At the mBEEF level, the (11-20) surface of Hf2AsP [R3m] (9.1 Å film) (remark: doubtful: it includes the strain energy of another functional's geometry) shows a surface formation energy of 1.67 J/m^2.